## LuAuTe2 in R-3m, rhombohedral
DFT-r2SCAN results
ΔH_f: -0.9 eV per atom

## NbSb in P2_13, cubic
HISS results
atomic volume: 20 Å^3/atom

## MoGaOCl4 in C2
r²SCAN+rVV10 results
⟨d_NN⟩ (Ga site, 8-fold coordination): 3.180 angstrom

## TiWGe4 in F222, orthorhombic
DFT-PBEsol results
ΔH_f: -0.2 eV per atom

## zinc-blende BeS in F-43m, +1% uniaxial strain along [110]
PET-OMat-S+D3(BJ) (machine-learned potential) results
ΔE vs. the undeformed cell: 0.712 meV atom⁻¹
tension-positive uniaxial stress: 1.667 GPa

## HfNbNi in Ima2
SCAN results
density of states within about 0.2 eV of the Fermi energy: 0.997 states/eV per atom

## Ti4WCo3 in P4/mmm, tetragonal
HSEsol results
computed bandgap energy: 0.0 eV

## Fr6Se2IBr in P-6m2, hexagonal
HSE12 results
computed direct gap E_g,dir: 2.428 eV

## YGa3N4 in I-42m
DFT-r2SCAN results
ΔH_f: -0.8 eV per atom

## Y2CuPt in Fm-3m, cubic
SCAN results
ΔH_f: -0.9 eV per atom

## Ti6AgAu in Pm-3
HISS results
compression modulus: 148 GPa

## TiSn3C4 in P3m1, trigonal
PET-OMAD-S (machine-learned potential) results
lowest zone-center optical phonon frequency (negative if imaginary): 66.78 cm-1
direction-averaged lattice contribution to the thermal conductivity at room temperature: 75.85 W/(m·K)
κ_lat ⊥ c at room temperature: 93.91 W/(m·K)
phonon thermal conductivity along the c-axis at room temperature: 39.74 W/(m·K)
Tr(κ_L)/3 at room temperature with zero isotopic mass variance: 103.5 W/(m·K)

## Na3AlP2 in Ibam, orthorhombic
DFT-PBEsol results
ΔH_f: -0.5 eV per atom

## Zr6Cr3NiIr2 in Cmmm, orthorhombic
DFT-r2SCAN results
remark: without LO-TO splitting
ω_max(Γ): 226 cm-1

## PtPdNi2Si2 in P4mm, tetragonal, [001] axis strained uniaxially by -1.6%
DFT-r2SCAN results
(ρλ)_c: 30.96 10⁻¹⁶ Ω m²
ΔE vs. the undeformed cell: 2.741 meV atom⁻¹
tension-positive uniaxial stress: -4.374 GPa

## LuInF4 in C2/c
mBEEF results
remark: doubtful: it includes the strain energy of another functional's geometry
ΔH_f: -3.4 eV per atom